rev-vdW-DF2 gives the reaction WOCl3* → WCl3* + O* on W(110) (remark: this method missed its lab check; the saddle has no imaginary mode on a rigid slab; further bonds break past the saddle) an activation barrier from the adsorbed reactant of 0.61 eV.
optB88-vdW//rev-vdW-DF2 gives the splitting of SiClN(CH3)2* into N(CH3)2* and SiCl* on the TaSi2(10-12) surface with silicon as the outermost layer (remark: the same calculation in rev-vdW-DF2 missed its lab check) an activation barrier from the adsorbed reactant of 0.40 eV.
r2SCAN+rVV10//rev-vdW-DF2 gives the reaction CH3CH2OH* → CH3CH2O* + H* on Rh(111) (remark: the same calculation in rev-vdW-DF2 missed its lab check; the slab's lower magnetic state isn't used) an activation barrier from the adsorbed reactant of 0.84 eV and an energy of the transition state relative to the gas-phase reactant of -0.10 eV.
RPBE//rev-vdW-DF2 gives the surface reaction Al(CH3)Cl(a) → AlCl(a) + CH3(a) over Al-terminated TiAl(110) (γ phase) an activation barrier from the adsorbed reactant of 0.42 eV.
RPBE//rev-vdW-DF2 predicts that H atom transfer from adsorbed CHCHCH to the Si-terminated (112) surface of tetragonal WSi2, leaving CHCHC* has an activation barrier from the adsorbed reactant of 0.87 eV.
optB88-vdW//rev-vdW-DF2 gives the elementary step CH3N(CH)CCHN(CH2)CH2* → CH3N(C)CCHN(CH2)CH2* + H* on the Ni-terminated (100) surface of δ-Ni2Si (axes b < a < c) (remark: the same calculation in rev-vdW-DF2 missed its lab check) an activation barrier from the adsorbed reactant of 0.91 eV.
rev-vdW-DF2 predicts that the reaction Ru(chd)* → Ru* + chd* on Ru(10-11) (chd: 1,3-cyclohexadiene) (remark: this method missed its lab check; DFT didn't follow the whole path) has an activation barrier from the adsorbed reactant of 1.23 eV.
RPBE//rev-vdW-DF2 predicts that the reaction PF2* → PF* + F* on Ru/Si-terminated CsCl-type RuSi(110) has an activation barrier from the adsorbed reactant of 0.86 eV.
RPBE//rev-vdW-DF2 predicts that decomposition of adsorbed CH3C(CH)CH2 to adsorbed CH3CCH and adsorbed CH2 on the Cu(111) surface has an activation barrier from the adsorbed reactant of 1.59 eV.
rev-vdW-DF2 predicts that the reaction Cu(acac)2* → Cu(CH3C(O)CHC(CH2)O)(acac)* + H* on Al-terminated θ-CuAl2(001) precovered with 15.9 Al per nm² (1.83 nm² cell, acac: acetylacetonate) (remark: this method missed its lab check on clean surfaces' barriers; a bond is so stretched that an adsorbate may be little more than its pieces; an adsorbed state may be short-lived; it may split as it lands) has an activation barrier from the adsorbed reactant of 1.25 eV.
rev-vdW-DF2 predicts that the dissociation of adsorbed CH2C(O)CHCHCHCH into adsorbed CHCHCHCHC(CH)O and H on Ir(211) (remark: this method missed its lab check) has an activation barrier from the adsorbed reactant of 0.63 eV.
RPBE//rev-vdW-DF2 predicts that the reaction Ru(acac)3* → Ru(acac)2* + acac* on Al-terminated RuAl(100) precovered with 1.2 acac per nm² (1.61 nm² cell, acac: acetylacetonate) (remark: the path may rise further; only an estimate, as no saddle converged) has an activation barrier from the adsorbed reactant of 0.22 eV.
RPBE//rev-vdW-DF2 gives the surface reaction Co(CH3C(O)CHC(CH2)O)(ads) → Co(ads) + CH3C(O)CHC(CH2)O(ads) on CoSi2(111) (Si termination) (remark: the saddle has no imaginary mode on a rigid slab; the surface itself rearranges; the barrier may be too low, as DFT didn't follow the whole path) an activation barrier from the adsorbed reactant of 0.54 eV.
RPBE//rev-vdW-DF2 gives the reaction Mo(cyclo[C(CHCH3)CHCHCHCHCH])(PhEt)* → Mo(PhEt)* + cyclo[C(CHCH3)CHCHCHCHCH]* on Mo(321) (PhEt: ethylbenzene) (remark: close to its periodic image, so may depend on the cell's size; only an estimate, as no saddle converged) an activation barrier from the adsorbed reactant of 1.77 eV.
optB88-vdW//rev-vdW-DF2 predicts that the reaction SiH2N(C(CH3)(NCH(CH3)2))(CH(CH3)2)* → iPr-amd* + SiH2* on Co/Si-terminated CoSi(100) (iPr-amd: N,N'-diisopropylacetamidinate) (remark: the same calculation in rev-vdW-DF2 missed its lab check) has an activation barrier from the adsorbed reactant of 0.36 eV.
r2SCAN+rVV10//rev-vdW-DF2 predicts that the reaction CH2CH* → CH2C* + H* on Mo/N-terminated β-Mo2N(001) (remark: the same calculation in rev-vdW-DF2 missed its lab check) has an activation barrier from the adsorbed reactant of 0.08 eV.
optB88-vdW//rev-vdW-DF2 gives TiNCl3* dissociation into TiCl3* and N* on the N/Ti-terminated TiN(100) surface (remark: the same calculation in rev-vdW-DF2 missed its lab check) an activation barrier from the adsorbed reactant of 2.60 eV.
r2SCAN+rVV10//rev-vdW-DF2 predicts that the reaction SiCl3N(C(CH3)(NCH(CH3)2))(CH(CH3)2)* → iPr-amd* + SiCl3* on Ni/Si-terminated NiSi(111) (iPr-amd: N,N'-diisopropylacetamidinate) (remark: the same calculation in rev-vdW-DF2 missed its lab check; a lower, chelated state may have been missed; only an estimate, as no saddle converged) has an activation barrier from the adsorbed reactant of 1.19 eV.
RPBE//rev-vdW-DF2 gives dissociation of adsorbed SiF2I into SiFI* and F* on Si-terminated NiSi2(111) an activation barrier from the adsorbed reactant of 1.11 eV.
RPBE//rev-vdW-DF2 predicts that the reaction AlH2(CH3)* → AlH(CH3)* + H* on Al/Co-terminated CoAl(110) has an activation barrier from the adsorbed reactant of 0.01 eV and an energy of the transition state relative to the gas-phase reactant of -3.10 eV.
RPBE//rev-vdW-DF2 gives the surface reaction SiBr2Cl2(a) → SiBrCl2(a) + Br(a) on the Si termination of TiSi(210) (unit cell axes b < c < a) (remark: the saddle is mainly another motion than the bond's breaking; the reactant is unbound in this method, so this means little) an activation barrier from the adsorbed reactant of 0.29 eV.
rev-vdW-DF2 gives Ta(HCl)(NH)Cl3* decomposition to Ta(NH)Cl3* and HCl* over the N-terminated (10-11) facet of epsilon-TaN (remark: this method missed its lab check; a reactant or product has no intact minimum) an activation barrier from the adsorbed reactant of 0.06 eV.
optB88-vdW//rev-vdW-DF2 predicts that surface decomposition of Al(C2H5)* to Al* + C2H5* on the mixed Al/Sc termination of Al3Sc(111) (remark: the same calculation in rev-vdW-DF2 missed its lab check) has an activation barrier from the adsorbed reactant of 1.14 eV.
rev-vdW-DF2 gives the dissociation of adsorbed O3 into adsorbed O2 and O on Pt(111) (remark: this method missed its lab check; it probably has a faster way to split) an activation barrier from the adsorbed reactant of 0.07 eV and an energy of the transition state relative to the gas-phase reactant of -1.79 eV.